DFT results

BeSnPSb (space group Cc) by DFT-PBEsol (remark: without LO-TO splitting) -> highest-frequency Γ mode without LO–TO splitting 590 1/cm
TiTa2Ge6 (space group C222), +2.4% uniaxial strain along [001], other dimensions held by DFT-PBEsol -> electronic DOS in a window of about ±0.2 eV centered on the Fermi energy 0.277 states/eV per atom, uniaxial stress σ (positive in tension) 8.590 GPa